## an extra W atom in amorphous GeS2, charge +3, Fermi level at mid-gap, mean over cells' lowest sites
r2SCAN+rVV10 on r2SCAN geometries results
remark: not checked against measurements; a learned potential made the glass; charge or spin leaves the guest in some cells; the guest binds to a flaw of the glass in some cells
solution energy (against bulk W): 2.60 eV
solution energy (against a free W atom): -5.76 eV

## amorphous multicomponent oxide with In, Ga and Zn cations in a mole ratio of 1:3:6, Zn atom (bonded to 4 O and 1 H; to 5 O without the defect; 1.91 Å from the defect) at interstitial H (charge -1; as H on metal; nearest metals Zn at 1.7 Å, Zn at 1.9 Å, Zn at 2.0 Å, Zn at 3.1 Å and Zn at 3.4 Å)
LAK on r2SCAN geometries results
remark: such values missed their lab check; a learned potential made the glass; usually not the lowest form at this charge; includes a lasting rearrangement of the glass
quadrupole coupling C_Q of ⁶⁷Zn: -23.5 MHz

## a single Pb adatom on Ta(110)
transition-state theory on PBEsol with r2SCAN+rVV10's prefactor results
remark: the same calculation in r2SCAN+rVV10 missed its lab check on barriers
rate per path of hopping in the easiest direction (25 °C): 1.8e+09 s⁻¹
rate per path of hopping in the easiest direction (100 °C): 5.9e+09 s⁻¹
rate per path of hopping in the easiest direction (250 °C): 2.3e+10 s⁻¹

## AlSb in F-43m, vanadium (V, which isn't a vacancy) on Al's site
DD-RSH-CAM results
distance from the V atom to its nearest neighbour, Sb (charge 0): 2.70 Å
displacement of the V atom from the lattice site (charge 0): 0.10 Å
distance from the V atom to its nearest neighbour, Sb (charge -1): 2.74 Å
displacement of the V atom from the lattice site (charge -1): 0.14 Å

## formation of [Y(C2O4)2(H2O)4]⁻ from [Y(C2O4)(H2O)7]⁺ and C2O4²⁻ in aqueous solution with release of 3 H2O, ligand, in any protonation state: oxalate
ωB97M-V/SMD//B3LYP-D4 with 12 explicit outer waters results
remark: this method missed its lab check; the method's mean absolute error on like measurements is 2.5 log units
log10 of the binding constant at 25 °C: 5.6
standard Gibbs energy of reaction at 25 °C: -32.0 kJ/mol

## β-gallia in C2/m, #12, complex of a tin-for-gallium substitution and a beryllium-for-gallium substitution (Sn_{Ga}–Be_{Ga}), in its lowest form at each charge
r²SCAN results
remark: not checked against measurements
lowest principal value of the elastic dipole (positive if it expands the crystal) (charge 0): -2.0 eV
middle principal value of the elastic dipole (positive if it expands the crystal) (charge 0): -1.8 eV
highest principal value of the elastic dipole (positive if it expands the crystal) (charge 0): -0.7 eV

## SiH(NMe2)3 adsorbed on amorphous HfO2 with 6.7 F per nm², coverage 0.84 per nm², intact
r2SCAN+rVV10 results
remark: one small patch, and a learned potential made the glass; the surface is metastable, as it has a lower form
deformation energy of the surface: 0.51 eV
deformation energy of the adsorbate: 1.06 eV
interaction energy of the deformed adsorbate and surface: -3.65 eV
nonlocal dispersion term of the adsorption energy: -0.87 eV

## the reaction SiH2I2* → SiH2I* + I* on Si-terminated tetragonal WSi2(112) precovered with 5.6 I per nm², 1.24 nm² cell
harmonic transition-state theory on optB88-vdW//rev-vdW-DF2 results
remark: the same calculation in rev-vdW-DF2 missed its lab check on clean surfaces' barriers; the surface itself rearranges; the layer has a lower arrangement that the search missed; the layer rearranges into a higher form than its reference, and a lower one may exist; may include a further rebuilding of the surface
log10 of the forward rate constant in s⁻¹ (200 °C): -8.2
log10 of the forward rate constant in s⁻¹ (300 °C): -4.6
log10 of the forward rate constant in s⁻¹ (400 °C): -2.1

## Pt substituting for Ni in amorphous Ni50Ta50, mean over sites
RPBE on r2SCAN geometries results
remark: not checked against measurements; a learned potential made the glass; only 2 sites gave a value
substitution energy (against bulk Pt and bulk Ni): -0.57 eV

## uncovered (111) face of iridium, band of the rock of GeH3 bonded to Ir (mixed with the bend of IrH bonded to 9 Ir; 2 modes per cell) at the reacting site after the step GeH4 → GeH3* + H*, 1.0 nm² cell
rev-vdW-DF2 results
remark: not checked against measurements; the product may have lower forms
infrared intensity (per cell, field normal to the surface): 0.0 km/mol

## Mo vacancy (V_Mo) close to the interface between amorphous SiO2 and the underlying monolayer MoS2, 3.1 Å into the monolayer MoS2 from interface 2, at a site bonded to 6 S, Fermi level at the VBM of monolayer MoS2, against bcc Mo
HSE06+D3(BJ) results
remark: one site in one model; includes a wider rearrangement of the stack; not converged with the cell's size; a hybrid's energy for a metal is a doubtful reference; not checked against measurements
formation energy (charge +1): 7.56 eV

## amorphous In-Ga-O with In:Ga = 1:2, O atom (neighbours Ga at 1.82 Å (which has 4 O), Ga at 1.96 Å (3 O), In at 2.10 Å (5 O); 2.35 Å from the defect) at an O vacancy (charge 0; the missing O was bonded to 1 In and 2 Ga; nearest metals Ga at 1.5 Å, In at 1.9 Å, Ga at 2.4 Å, In at 3.2 Å and Ga at 3.6 Å), 1 eV broadening, energy scale calibrated to ZnO's measured peak
r2SCAN with half a core hole results
remark: not checked against measurements; a learned potential made the glass
peak cross-section of the O K-edge absorption (1st of 3 peaks): 0.91 Mb
peak cross-section of the O K-edge absorption (2nd of 3 peaks): 1.27 Mb
peak cross-section of the O K-edge absorption (3rd of 3 peaks): 0.45 Mb

## amorphous SiO2 after drying, with 1.4 free OH/nm² and exposed, strained Si centers, O atom (bonded to O, and to Si of the surface) of intact adsorbed O3, coverage 0.69 per nm²
r2SCAN+rVV10 results
remark: one small patch, and a learned potential made the glass; the surface is metastable, as it has a lower form
bond length O-O: 1.46 Å
bond length O-Si (to the surface): 1.75 Å
height above the adsorbate-free surface's top heavy atom: 0.1 Å

## transition state of the gas-phase ligand exchange Mo(CH2CHCH2)Cp(CO)2 + Al(C2H5)3 → Mo(C2H5)Cp(CO)2 + Al(CH2CHCH2)(C2H5)2, singlet path
ωB97X-D3(BJ) results
magnitude of the imaginary frequency: 112 cm-1
total Hirshfeld charge on the first reactant's atoms: 0.21 e

## conversion of Ti(CH3)Cl3* + Si* to Ti(CH3)Cl2* + SiCl* over Ti5Si3(0001) with a mixed Si–Ti termination
rev-vdW-DF2 results
remark: this method missed its lab check; the program warned about an electronic state; the barrier may be too low, as DFT didn't follow the whole path
activation barrier from the separately adsorbed reactants: 0.81 eV

## amorphous multicomponent oxide with In, Ga and Zn cations in a mole ratio of 10:1:1, O atom (bonded to 3 In and 1 Ga; to 2 In and 1 Ga without the defect; 3.77 Å from the defect) at interstitial H (charge +1; as a hydroxyl; nearest metals Ga at 2.4 Å, In at 2.6 Å, In at 2.8 Å, In at 2.9 Å and Zn at 3.2 Å)
r²SCAN results
remark: such values missed their lab check; a learned potential made the glass; includes a lasting rearrangement of the glass
quadrupole coupling C_Q of ¹⁷O: -2.74 MHz
field-gradient asymmetry η: 0.86

## β-Si3N4(0001) terminated with 6.0 NH2 and 6.0 NH groups per nm², reaction N-H* + SiBr4 → N-SiBr3* + HBr (first ligand exchange), 1.50 nm² cell
rev-vdW-DF2//r2SCAN+rVV10 results
remark: r2SCAN+rVV10 missed its lab check on barriers
activation barrier (from the adsorbed state): 0.32 eV
transition-state energy (relative to the separated reactants): -0.08 eV
reverse barrier (from an intermediate): 0.33 eV

## uncovered (0001) face of cobalt, C atom (bonded to H and 2 C; one of 2 alike) of intact adsorbed CoCp2, coverage 1.19 per nm²
r2SCAN ΔSCF on r2SCAN+rVV10 geometries results
remark: not checked against measurements; partly dissociated, with a bond stretched by over 18%; at best metastable, as a reacted form is lower
core-level C 1s binding-energy shift (relative to C bonded to 4 H in gaseous CH4, after adding the adsorbate-free surface's work function): -1.71 eV
initial-state part of the C 1s shift (relative to C bonded to 4 H in gaseous CH4, after adding the adsorbate-free surface's work function): 2.33 eV
final-state (screening) part of the C 1s shift (relative to C bonded to 4 H in gaseous CH4, after adding the adsorbate-free surface's work function): -4.04 eV

## silicon carbodiimide nitride in Aea2, #41, platinum-for-silicon substitution (Pt_{Si})
r2SCAN with HSE06 band edges results
remark: such peaks were too low in GaN
emission peak if radiative (electron capture at charge 0): 2.77 eV

## 3C-SiC in F-43m, P on Si's site next to a vacancy of C, 3C polytype, charge 0, spin 1/2, about Cs symmetry, nucleus: P with 3 C at 1.86 Å, part of the defect, 3.19 Å from the atom with the most spin
HSE06 results
remark: the isotropic part lacks core polarization
isotropic ³¹P hyperfine coupling a: 7.07 MHz
axial ³¹P hyperfine coupling b (A∥ = a + 2b): 4.05 MHz

## amorphous Ga-Zn oxide (Ga:Zn = 5:1), O atom (bonded to 3 Ga; 3.27 Å from the defect) at interstitial H (charge +1; as a hydroxyl; nearest metals Ga at 2.3 Å, Ga at 2.4 Å, Ga at 2.7 Å, Ga at 2.9 Å and Ga at 3.0 Å)
r²SCAN results
remark: such values missed their lab check; a learned potential made the glass
quadrupole coupling C_Q of ¹⁷O: 5.77 MHz
field-gradient asymmetry η: 0.55

## amorphous In-Zn-O with In:Zn = 5:1, In atom (with a share of the trapped electrons; neighbours O at 2.14, 2.18, 2.23, 2.32 and 2.45 Å; nearest metal In at 3.03 Å; 2.69 Å from the defect) at interstitial H (charge -1; as a hydroxyl; nearest metals In at 2.6 Å, In at 2.7 Å, In at 2.7 Å, In at 3.0 Å and In at 3.1 Å)
r²SCAN results
remark: not checked against measurements; a learned potential made the glass; it may ionize in a larger cell; metals trap two of the electrons, and in HSE06 such forms are almost never as stable as charge +1; includes a lasting rearrangement of the glass; without the cell's charged background, about 0.2 eV higher per unit of positive charge; with the core hole its sign may differ
initial-state In 1s binding-energy shift (relative to its element's mean in the defect-free film): 0.22 eV
initial-state In 1s binding-energy shift (relative to the same atom without the defect): 0.06 eV

## zinc blende indium(III) phosphide, selenium-for-phosphorus substitution (Se_{P}), charge +1, atom: In with 3 P at 2.53 Å and 1 Se at 2.72 Å, 2.7 Å from the defect
PBEsol ΔSCF on r2SCAN geometries results
remark: such values missed their lab check, which had only other elements; one k-point can split like atoms by about 0.3 eV
core-level In 3d binding-energy shift (relative to the perfect crystal): 0.48 eV

## C on O's site with added H near the interface of amorphous SiO2 on amorphous InGaZnO4, 1.2 Å into the amorphous SiO2 from interface 1
TASK results
remark: one site in one model; a metastable level in HSE06; its depth differs with its charge; the same calculation in HSE06 missed its lab check
transition level above valence band of amorphous InGaZnO4 (+1/0): 0.95 eV

## the reaction Mo(CH2CHCH2)4* → Mo(CH2CHCH2)3* + CH2CHCH2* on Mo(110) precovered with 11.4 H per nm², 1.75 nm² cell
r2SCAN+rVV10//rev-vdW-DF2 results
remark: the same calculation in rev-vdW-DF2 missed its lab check on clean surfaces' barriers
activation barrier from the adsorbed reactant: 1.09 eV
energy of the transition state less that on the clean surface, both relative to the gas: 1.34 eV

## amorphous Ga-Zn-O with Ga:Zn = 2:1, Ga atom (bonded to 4 O; 2.75 Å from the defect) at interstitial H (charge -1; as a hydroxyl; nearest metals Ga at 2.4 Å, Zn at 2.5 Å, Ga at 2.7 Å, Zn at 2.8 Å and Ga at 2.9 Å)
r²SCAN results
remark: such values missed their lab check; a learned potential made the glass; metals trap two of the electrons; includes a lasting rearrangement of the glass
quadrupole coupling C_Q of ⁷¹Ga: 17.3 MHz
field-gradient asymmetry η: 0.77

## tetragonal SrTiO3 in I4/mcm, Rh on Ti's site, charge +1, spin 1, about C1 symmetry, nucleus: Ti with 6 O at 1.85 to 2.14 Å, 3.99 Å from the atom with the most spin, mean of 2 alike
PBEsol on HSE06 geometries results
remark: not checked against measurements; some of the distortion may be the host's own
quadrupole coupling eQVzz/h of ⁴⁷Ti: 20.4 MHz

## antimony tritelluride, Te PKA, tetradymite structure, bonded to 6 Sb, 140-atom cell at 0 K, at r2SCAN+rVV10's lattice, kicked about 3° off the line of one of its bonds, towards that neighbour, 3° from pointing at a bonded neighbour, 132° from the c axis, on a line that passes 0.2 Å from the Sb atom 3.2 Å ahead, one trajectory after a recoil of 9.09 eV
r2SCAN molecular dynamics results
kinetic energy of the struck atom (at 79.18 fs): 0.68 eV
kinetic energy of the struck atom (at 118.41 fs): 1.09 eV
kinetic energy of the struck atom (at 176.56 fs): 1.08 eV
kinetic energy of the struck atom (at 266.56 fs): 0.23 eV
kinetic energy of the struck atom (at 394.06 fs): 0.16 eV
kinetic energy of the struck atom (at 589.06 fs): 0.10 eV

## o-Hf0.5Zr0.5O2(100)/a-SiO2 heterostructure, O atom (bonded to 1 H at 0.98 Å, 1 Si at 1.82 Å and 1 Hf at 2.20 Å; bonded to the added H; 0.6 Å into the amorphous SiO2 from the interface) at an O vacancy with added H (charge +3; 1.4 Å into the amorphous SiO2 from the interface) in a stack
HSE06 ΔSCF results
remark: atoms' shifts narrowly missed their lab check; one small model of the interface; the alloy is an ordered stand-in; includes a wider rearrangement of the stack; atoms move off their sites; the passivant doesn't stay bonded at the defect; includes this model's interface dipole
core-level O 1s binding-energy shift (relative to the mean line inside the orthorhombic Hf0.5Zr0.5O2 without the defect): 2.61 eV

## zinc blende gallium(III) antimonide, hydrogen at an interstitial site (H_{i}), charge +1, C3v symmetry
PBEsol at r2SCAN's lattice results
bond length H-Sb (at the defect, 64-site cell, one k-point): 1.791 Å

## amorphous multicomponent oxide with In, Ga and Zn cations in a mole ratio of 3:2:1, O atom (bonded to 1 In, 1 Ga and 1 Zn; 3.42 Å from the defect) at interstitial H (charge -1; as H on metal; nearest metals Zn at 1.8 Å, In at 1.9 Å, Ga at 2.6 Å, Ga at 3.0 Å and In at 3.0 Å)
r²SCAN results
remark: not checked against measurements; a learned potential made the glass; usually not the lowest form at this charge; without the cell's charged background, about 0.2 eV higher per unit of positive charge; with the core hole its sign may differ
initial-state O 1s binding-energy shift (relative to its element's mean in the defect-free film): -0.11 eV
initial-state O 1s binding-energy shift (relative to the same atom without the defect): 0.09 eV

## Cl-terminated Si(100)-(2×1) (one Cl per dimer atom), surface Cl atom (bonded to Ta of the adsorbate; 2.2 Å above the adsorbate-free surface's top heavy atom) beside reacted TaF5 (turned into ClF5Ta (with Cl from the slab, on Si)), coverage 0.85 per nm²
r2SCAN on r2SCAN+rVV10 geometries results
remark: other products may be lower
Bader charge of Cl (ground state): -0.55 e
Bader charge of Cl (with the core hole, counting its charge): 0.13 e